Calculations on AlMnNi (P6_3/mmc, No. 194) (-1% uniaxial strain along [1-100]) with DFT-PBE yield a mean transverse strain of 0.269 %.
With DFT-PBEsol, we obtain for HfN5Ti2Zr2 (R-3m, No. 166) (-1% uniaxial strain along [0001]) a mean transverse strain of 0.302 %.
Calculations on YSc2In2N5 (R-3m) (+1% uniaxial strain along [1-100]) with DFT-PBEsol yield a mean transverse strain of -0.236 %.
With DFT-PBE, we obtain for Al4As3PO16 (I-4) (+3% uniaxial strain along [001]) a mean transverse strain of -1.171 %.
Calculations on NiPtTe2 (P-3m1, No. 164) (-1.5% uniaxial strain along [1-100]) with DFT-PBE yield a mean transverse strain of 0.628 %.
With DFT-PBEsol, we obtain for AgCl6Rb2Sc (P4/mmm, No. 123) (+1% uniaxial strain along [110]) a mean transverse strain of -0.216 %.
With PBE+D3(BJ), we obtain for 3R-WS2 (R3m) (-1% uniaxial strain along [0001]) a mean transverse strain of 0.052 %.
With DFT-PBE, we obtain for tetragonal perovskite O3PbTi (+0.75% uniaxial strain along [110]) a mean transverse strain of -0.390 %.